[r2SCAN+rVV10] Rb4Ce3SbSe8 in R-3m, No. 166: saturation magnetization = 0.023 T
[r2SCAN+U] CuMg14FeO16 in Pmmm, No. 47: saturation magnetization = 0.14 T, spin polarisation P(EF) = 20 %
[DFT (r2SCAN)] CaNi4P2 in R-3m, No. 166: saturation magnetization = 0.15 T, spin polarisation P(EF) = -4 %
[DFT (r2SCAN)] EuHfRh2 in P4/mmm, No. 123: saturation magnetization = 1.05 T, spin polarisation P(EF) = 42 %
[r2SCAN+rVV10] Ba2UTiTe7 in Pnma, No. 62: saturation magnetization = 0.076 T, spin polarisation P(EF) = 41 %
[DFT (r2SCAN)] ZrTaFeRu in P4mm, No. 99: saturation magnetization = 0.19 T, spin polarisation P(EF) = 58 %
[r2SCAN+U] CuMn5(PO4)6 in P1: saturation magnetization = 0.39 T
[r2SCAN+U] Sr2CoPtO6 in P21/c, No. 14: saturation magnetization = 0.48 T, spin polarisation P(EF) = -99 %
[r2SCAN+U] LaFe2SnO6 in P1, No. 1: saturation magnetization = 0.094 T
[DFT (r2SCAN)] MnPd6Bi in P4/mmm, No. 123: saturation magnetization = 0.44 T, spin polarisation P(EF) = -19 %
[r2SCAN+rVV10] NaGeVS3 in P21/m: saturation magnetization = 0.19 T
[r2SCAN+U+rVV10] Cs2MnVBr6 in Fm-3m, No. 225: saturation magnetization = 0.31 T
[DFT (r2SCAN)] Mn2PtCu in I-4m2: saturation magnetization = 0.002 T, spin polarisation P(EF) = -7 %
[r2SCAN+rVV10] Ba2BePuS5 in Cmc21: saturation magnetization = 0.21 T
[DFT (r2SCAN)] LiCe2HO3 in Immm: saturation magnetization = 0.28 T
[DFT (r2SCAN)] Ba8PtIn2 in C2/m, No. 12: saturation magnetization = 0.040 T, spin polarisation P(EF) = -17 %